First-principles data

An O atom (neighbours Ga at 1.85 Å (which has 5 O), Zn at 2.15 Å (4 O), In at 2.23 Å (6 O), In at 2.25 Å (5 O); 2.44 Å from the defect) at an O vacancy (charge +2; the missing O was bonded to 2 In and 1 Ga; nearest metals Ga at 2.3 Å, In at 2.5 Å, Zn at 2.6 Å, In at 2.9 Å and Zn at 3.2 Å) in a-InGaZnO4 (cooling rate 3 K/ps) was studied in r²SCAN (remark: such values missed their lab check; a learned potential made the glass; includes a lasting rearrangement of the glass), where its C_Q(¹⁷O) equals 3.80 MHz and its η_Q equals 0.53.
Within r²SCAN, Mo interstitial migration in hexagonal tantalum diboride [P6/mmm] (remark: not checked against measurements; the ideal crystal is unstable in this method) is found to have an E_m in the (001) plane of 2.74 eV, an upper limit on the migration energy for diffusion in all three dimensions of 3.15 eV, a formation energy of the highest transition state for Mo migration, referenced to bulk Mo of 12.18 eV, a true interstitial energy above the ground-state configuration on a host lattice site of 1.75 eV and a direct interstitial hopping barrier (no intermediate substitutional configuration) of 1.27 eV.
Within r²SCAN, a Si vacancy with added H near the interface of SiO2 on Si0.75Ge0.25(001) strained to Si (in the Si0.75Ge0.25, 3.5 Å away from interface 1) (remark: one site in one model; a nearby site is lower; a lower state of another sort isn't counted; includes a wider rearrangement of the stack; the defect moves or rebonds away from this site; not checked against measurements) is found to have a H passivation (binding) energy vs. interstitial H at 8.3 Å depth in Si0.75Ge0.25, E_F − E_VBM = 0 in Si0.75Ge0.25, positive if bound of 2.46 eV and a binding energy of H (positive for bound) referenced to the H interstitial 8.3 Å deep in Si0.75Ge0.25, E_F at midgap of Si0.75Ge0.25 of 2.74 eV.
vacancy-compensated Gd-doped Pca2₁ Hf0.75Zr0.25O2, Gd on 6.25% of cation sites and vacancies on 1.56% of O sites (fully relaxed (zero stress), one Hf23Zr7Gd2O63 SQS realization, single ferroelectric domain, Voigt axes 1 ∥ long lattice vector and 3 ∥ P counted from fluorite) was studied in GGA-PBEsol (remark: not checked against measurements), where its C11 equals 364 GPa, its C22 equals 372 GPa, its C33 equals 367 GPa, its C23 equals 125 GPa, its C13 equals 116 GPa and its C12 equals 146 GPa.
Within HSE06 on r2SCAN+rVV10 geometries, the Mg–Hf pair replacing two host Ga atoms at the 180° domain wall lying in the (21-30) plane of wurtzite (P6_3mc) GaN (kinked IDB*, kink spacing 2½ cells, migrating by kink motion, charge state 0, defect at fractional coordinates (0.333, 0.667, 0) and (-0.667, -0.333, 0) of the nonpolar parent cell, one defect per 87 Å² of wall) (remark: not checked against measurements) is found to have a defect–domain-wall binding energy (positive = attractive) of 0.123 eV and an unsigned energy difference of the defect between the two domains of 0.000 eV.
gas-phase ligand exchange between SnCl2 and BBr3 to form SnBrCl and BBr2Cl was studied in ωB97M-V//ωB97X-D3(BJ) (remark: not checked against measurements), where its H(TS) − ΣH(isolated starting reactants) at 298 K for step 2 of 2 on the singlet path equals -31.1 kJ mol⁻¹.
A surface O atom (bonded to 4 La; 1.1 Å below the adsorbate-free surface's top heavy atom) beside reacted H2S (split into SH (on La) and H (on O)) on bare h-La2O3(0001) (adsorption density 0.83 nm⁻²) was studied in r2SCAN on r2SCAN+rVV10 geometries (remark: other products may be lower; a little less sure, as it converged slowly), where its Bader charge of O with the core hole (hole charge included) equals -0.84 e.
The etch step (*NH)Si(CH3)3 + HCl(g) → *NH2 + SiCl(CH3)3(g) (HCl breaking the last Si-N back bond) on single-silanol-terminated (101) surface of α-cristobalite SiO2 with a hydroxyl density of 4.9 nm⁻² (cell area 1.63 nm²) was studied in r2SCAN+rVV10 (remark: this method missed its lab check on barriers; a higher saddle may lie on the way; the saddle covers only a later part of the step), where its E(TS) − E(adsorbed reactants) equals 1.09 eV and its barrier height relative to the separated reactants equals 0.15 eV.